DFT results

ordered GeS<sub>0.25</sub>Se<sub>0.25</sub>Te<sub>0.5</sub> (R3m, no. 160), R3m ordering, 30% unlike pairs
functional: DFT (r2SCAN)
mean electron mass: 0.25 m_e

CaPbP<sub>2</sub>O<sub>8</sub> (C2/c, no. 15)
functional: r²SCAN-L
mean electron mass: 1.11 m_e

LaBi2O4Cl (P4/mmm), -0.5% biaxial strain in the (001) plane
functional: DFT (r2SCAN)
mean electron mass: 0.30 m_e

C<sub>6</sub>H<sub>3</sub>I<sub>3</sub> (P2<sub>1</sub>2<sub>1</sub>2<sub>1</sub>, no. 19), under 6 GPa
functional: rVV10
remark: doubtful: two programs disagree under rVV10
mean electron mass: 1.03 m_e